Computed values

zinc-blende GaAs (space group F-43m), Ga on As's site next to interstitial Li, charge -1, C3v symmetry, local vibrational mode: the 2nd highest of 3, 2-fold degenerate; DFT (r2SCAN); isotope shift of the harmonic wavenumber (⁶Li in place of ⁷Li at the defect's Li) 24.7 cm-1
wurtzite ZnO, Na atom occupying a Zn lattice site complexed with a Si atom occupying a Zn lattice site, charge +1, C1 symmetry, local vibrational mode: the 3rd highest of 4; DFT (r2SCAN) (remark: its lab check passed, but had no case like this); isotope shift of the harmonic wavenumber (³⁰Si in place of ²⁸Si at the defect's Si) -12.0 cm-1